Computed values

Sc$_{2}$Zr$_{17}$Cu$_{6}$Ga$_{3}$Si$_{25}$S$_{4}$ (Amm2, orthorhombic), (001) face; r2SCAN meta-GGA; ΔE_CO* (r2SCAN): -0.84 eV
MoN (molybdenum mononitride) (Pnma, orthorhombic), (101) face, slab: large; r2SCAN meta-GGA; ΔE_CO* (r2SCAN): -2.64 eV